Computed values

With r²SCAN+rVV10, we obtain for the (001) surface of In2SbTe (space group P4/mmm) a surface energy of 0.43 J/m².

With r²SCAN, we obtain for the (11-2) surface of ScIn(PO4)2 (space group C2/m) a surface energy of 0.74 J/m².

With r²SCAN+U+rVV10, we obtain for the As2CoO6 (0001) surface (space group P-31m) a surface energy of 1.13 J/m².

With r²SCAN, we obtain for the PtSbZn (311) surface (space group F-43m) a surface energy of 0.98 J/m².